DFT results

InGaAl2P2Sb2 (space group P2)
functional: PET-OMat-S (machine-learned potential)
volume: 26.6 Å^3/atom

Ir2Ni (space group P-3m1), +2% uniaxial strain along [11-20], other dimensions held
functional: r2SCAN
average distance from each atom to its closest neighbor: 2.578 Å
shortest bond length from Ni to its first coordination sphere: 2.578 Å
longest Ni bond length in the first coordination shell: 2.733 Å

Ge2Sn3S4Se6 (space group P3m1)
functional: r2SCAN+D3(BJ)
mass density: 5.185 g/cc
average distance from each atom to its closest neighbor: 2.590 Å
lattice parameter a: 3.669 Å
cell length c: 30.31 Å
average of the 6 shortest interatomic distances from the Ge site: 2.535 Å

ScPtPdIn (space group F-43m)
functional: r2SCAN
formation enthalpy: -0.99 eV/atom